Crystal; Space group; System; Theory; Remark; Result
GaAs (gallium arsenide); -; Si–vacancy complex (Si_Ga–V_As), N↑ − N↓ equivalent to 1 μB at q = +1 and 0 μB at q = 0; HISS + one-dimensional multiphonon theory with HSE06 coupling; "one charge is never the lowest (negative U); from an extrapolated curve; other routes probably dominate; such values missed their lab check badly, and real capture can be far faster"; direct multiphonon capture cross-section at 300 K (electron capture at charge +1) 7.4e-22 cm²
4H-silicon carbide; P6₃mc; N–H complex (N_C–Hᵢ), C(k) site, total magnetization 1 μ_B (q = +1) and 0 μ_B (q = 0); HISS + one-dimensional multiphonon theory with HSE06 coupling; "one charge is never the lowest (negative U); other routes probably dominate; such values missed their lab check badly, and real capture can be far faster"; direct multiphonon capture cross-section at 300 K (electron capture at charge +1) 2.5e-21 cm²
α-quartz SiO2; P3221; vacancy of Si, net spin 0 μB at charge 0 and 1 μB at charge -1, in a metastable form at charge -1; HSE06 + one-dimensional multiphonon theory; "a lower electronic state was found; one charge is never the lowest (negative U); one vibration describes it poorly; from an extrapolated curve; such values missed their lab check badly, and real capture can be far faster"; "direct multiphonon capture cross-section at 300 K (electron capture at charge 0) 4.2e-15 cm²; direct multiphonon capture cross-section at 150 K (electron capture at charge 0) 4.3e-15 cm²; direct multiphonon capture cross-section at 450 K (electron capture at charge 0) 4.9e-15 cm²; direct multiphonon capture coefficient at 300 K (electron capture at charge 0) 7e-08 cm³/s; activation energy of the capture cross-section near 300 K (electron capture at charge 0) 0.01 eV"
beta-gallium(III) oxide; C2/m; Li at the Ga position, Ga site type: 4 × O at mean 1.84 Å, spin polarization 3 μB at q = +1 and 2 μB at q = 0, metastable minimum used for q = 0; HISS + one-dimensional multiphonon theory with HSE06 coupling; "the spin is unsure; the host also self-traps holes; from an extrapolated curve; such values missed their lab check badly, and real capture can be far faster"; direct multiphonon capture cross-section at 300 K (hole capture at charge 0) 4.4e-16 cm²